DFT results

With DFT (r2SCAN), we obtain for Ta5Mo3 [P2/m, #10] an interband part of Im ε(ω) at a photon energy of 3 eV of 20 and an interband part of Im ε(ω) at a photon energy of 5 eV of 18.
Calculations on Sc8PTe4S3 [R-3m, #166] with DFT (r2SCAN) yield a main component Vzz of the EFG tensor at P of -0.19 ×10²¹ V/m², a quadrupole asymmetry parameter for phosphorus of 0.00, a main component Vzz of the EFG tensor at S of -1.10 ×10²¹ V/m², a quadrupole asymmetry parameter for sulfur of 0.54, an unsigned quadrupole coupling constant (QCC) of S of 1.84 MHz and a highest NQR transition frequency for S of 0.962 MHz.